hydroxylated α-cristobalite SiO<sub>2</sub>(101) surface with a single-silanol density of 4.9 OH/nm², etch step (*CH2)(*O)2SiF + HF(g) + H2O(g) → (*O)2SiF2 + *CH3 + H2O(g) (HF breaking the Si-C back bond, with H2O as the proton's relay; CH2 in place of one of the site's O neighbours), 1.63 nm^2 surface supercell by rev-vdW-DF2//r²SCAN+rVV10 (remark: not checked against measurements) => total binding energy of the two co-adsorbed molecules before reaction (negative if bound) -1.24 eV, ΔE<sub>r</sub> from isolated reactants to desorbed products -0.29 eV, E<sub>rxn</sub> at the best site found, isolated reactants to isolated products -0.37 eV, energy of the adsorbed product state with respect to the separated reactants -0.81 eV, desorption energy of the volatile product 0.52 eV
Si(111) with a single hydrogen atom chemisorbed on each first-layer silicon atom, etch step (*Si)GeBr3 + HF(g) + H2O(g) → *SiH + GeBr3F(g) + H2O(g) (HF breaking the last Ge-Si back bond, with H2O as the proton's relay), supercell cross-section 1.15 nm² by rev-vdW-DF2//r²SCAN+rVV10 (remark: not checked against measurements) => total binding energy of the two coadsorbed reactants relative to the free molecules and surface (negative if bound) -0.80 eV, relative energy of the separated products (separated reactants = 0) 0.43 eV, energy change on forming the adsorbed products from the separated reactants -0.10 eV, E(both gaseous products desorbed) − E(both adsorbed) 0.53 eV